Calculated properties

[r²SCAN+rVV10 shifted to the HSE06 gap] Rb2NaLaCl6 (space group P21/c): refractive index at long wavelengths = 1.62, electronic permittivity = 2.62, refractive index at 589 nm = 1.64, birefringence at long wavelengths = 0.004, birefringence at 589 nm = 0.004, Abbe number = 49
[r²SCAN shifted to the HSE06 gap] Ca2YBiO6 (space group R3): refractive index at long wavelengths = 1.98, electronic permittivity = 3.92, refractive index at 589 nm = 2.04, birefringence at long wavelengths = 0.034, birefringence at 589 nm = 0.037, Abbe number = 21
[r²SCAN+U shifted to the HSE06 gap] FeRaO3 (space group R3m, #160): refractive index at long wavelengths = 2.48, electronic permittivity = 6.16, refractive index at 589 nm = 2.99, birefringence at long wavelengths = 0.107, birefringence at 589 nm = 0.022, onset of direct absorption at 1 per μm = 2.05 eV
[r²SCAN shifted to the HSE06 gap] Ra2LuNbO6 (space group Fm-3m): refractive index at long wavelengths = 2.10, electronic permittivity = 4.39, refractive index at 589 nm = 2.15, Abbe number = 30, onset of direct absorption at 1 per μm = 4.54 eV, calculated onset above band gap = 0.02 eV